Computed values

| compound | system | method | remark | leading-edge position of the O K-edge XAS at σ_abs = 0.25 Mb [eV] | center of mass of the O K-edge XAS spectrum between 528 and 548 eV [eV] | 1st peak energy in O K-XANES (of 3 peaks) [eV] | energy of the 2nd of 3 peaks in the O K-edge XANES [eV] | O K-edge absorption peak energy (3rd of 3 peaks) [eV] |
|---|---|---|---|---|---|---|---|---|
| indium zinc oxide (amorphous, 5 In per 1 Zn) | O atom (neighbours In at 2.07 Å (which has 5 O), In at 2.10 Å (5 O), In at 2.12 Å (6 O), Zn at 2.19 Å (4 O)), undefected host, quenched structure no. 4, broadening width 1 eV, energies corrected to reproduce the experimental peak in ZnO | r2SCAN with half a core hole | such values missed their lab check; a learned potential made the glass | 531.67 | 538.76 | 533.8 | 540.2 | 544.8 |